Calculations on the (010) surface of YScGe2 [Pmc21] (5.6 Å film) with DFT (r2SCAN) yield a ⟨dNN⟩ of 2.705 angstrom, a film thickness (nucleus to nucleus) of 4.199 angstrom and a minimum nearest-neighbour distance of 2.608 angstrom.

Calculations on TiMo2S6 [Cm] with r2SCAN+rVV10 yield a near-Fermi-level density of states (DOS, window half-width ≈ 0.2 eV) of 0.260 states/eV per atom.

Calculations on Y₃NiIn₅ [P6̄2m, No. 189] with vdW-DF-cx yield a near-Fermi-level density of states (DOS, window half-width ≈ 0.2 eV) of 0.381 states/eV per atom.

Calculations on the (101̄0) ScGaO₃ surface [P6₃/mmc, No. 194] (5.7 Å thick layer) with r2SCAN+rVV10 yield an ionization potential (IP) of 6.01 eV.

Calculations on Ti substituting for Sc in ScVO4 [C2/c] (1 in 4) with LDA+U yield a total magnetization of the cell of 1 μB and a maximum spin magnetic moment on a single atom of 0.952 μB.

With DFT (r2SCAN), we obtain for the (010) HfPdSi surface [P2₁/m, No. 11] (5.8 Å thick layer) a work function φ of 4.40 eV.

Calculations on the (001) Mg₂PdSn₂ surface [I4₁/amd, No. 141] (9.8 Å thick layer) with HISS (remark: doubtful) yield a near-Fermi-level density of states (DOS, window half-width ≈ 0.2 eV) of 0.349 states/eV per atom.

With PET-OMAD-S (machine-learned potential), we obtain for the Vac_Al⁰ defect (13-fold site) in TiNi₂Al₅ [I4/mmm, No. 139] (32-atom supercell, referenced to the pure elements) a defect formation enthalpy ΔHf of 2.25 eV.